First-principles data

Task: estimate the r²SCAN result for B on C's site next to Ge on Si's site in 4H-SiC [P63mc] (in its lowest form at each charge) (remark: the spin is unsure; not checked against measurements).
Answer: algebraically smallest eigenvalue of Pij, the elastic dipole tensor, in the +1 charge state with EF at the valence-band edge (positive if the crystal expands) 8.1 eV, elastic dipole P_mid (intermediate eigenvalue, positive for outward expansion of the crystal), charge +1, EF = VBM 9.3 eV and most positive principal value of the elastic dipole tensor for charge state +1, Fermi level pinned at the VBM (positive for an expansive defect) 14.1 eV

Task: estimate the DD-r2SCAN result for the chlorine–fluorine complex (Cl_O–F_O) in alpha-Al2O3 [R-3c] (lowest formation energy configuration for each q) (remark: not checked against measurements).
Answer: lowest principal elastic dipole moment at charge 0 (positive sign: defect expands the lattice) 20.3 eV, middle principal value of the elastic dipole tensor Pij at q = 0 (positive = expands the crystal) 32.5 eV and elastic dipole tensor, max. principal value (q = 0, > 0 for expansion) 42.4 eV

Task: estimate the r²SCAN result for the indium–indium complex (In_Hf–In_Hf) in monoclinic HfO2 (lowest formation energy configuration for each q) (remark: the pair may not be bound; not checked against measurements).
Answer: algebraically smallest eigenvalue of Pij, the elastic dipole tensor, in the -2 charge state with EF at the valence-band edge (positive if the crystal expands) 7.0 eV, elastic dipole P_mid (intermediate eigenvalue, positive for outward expansion of the crystal), charge -2, EF = VBM 7.4 eV and most positive principal value of the elastic dipole tensor for charge state -2, Fermi level pinned at the VBM (positive for an expansive defect) 16.6 eV

Task: estimate the HSEsol result for the calcium–silicon complex (Ca_Ga–Si_Ga) in hexagonal GaN (lowest formation energy configuration for each q) (remark: not checked against measurements).
Answer: algebraically smallest eigenvalue of Pij, the elastic dipole tensor, in the +1 charge state with EF at the valence-band edge (positive if the crystal expands) 2.1 eV, elastic dipole P_mid (intermediate eigenvalue, positive for outward expansion of the crystal), charge +1, EF = VBM 7.9 eV and most positive principal value of the elastic dipole tensor for charge state +1, Fermi level pinned at the VBM (positive for an expansive defect) 12.1 eV